Formula	Symmetry	Case	Functional	Remark	Work function [eV]
Sc₃GeS₂	-	(001) slab, ~11 Å thick ({110} of the parent cubic lattice), outermost Sc replaced by Al	HSE12s	-	4.5
ScZr₂Co	-	(100) slab, slab thickness of about 9 Å, indexed in the ordered cell, Co atoms nearest the surface replaced with Fe	r²SCAN	doubtful	3.4
NbFe₄B₂	Cmmm	(100) facet, film thickness 5.0 Å	HSE12s	doubtful	4.4
MgPd3P	-	(010) film, about 8 Å thick (on the ordered crystal's own axes)	HSE06	-	4.5